Task: estimate the PBE result for rhombohedral NbCuO3 (R-3c) (-1% uniaxial deformation along [11-20]).
Answer: average lateral strain 0.415 %